DFT results

Sc2Ru (space group I4/mcm)
functional: PBE
volume: 20.0 Å³ per atom